DFT results

## Ti2WAl (Fm-3m)
DFT-r2SCAN results
electrical resistivity at 300 K: 35.8 uOhm cm